{"formula": "MgPd6Ga5", "sg": "Cmmm", "xc": "r2SCAN", "width of hyperbolic range [eV]": 0.00, "mean interband ε2 from 800 to 2500 nm": 16}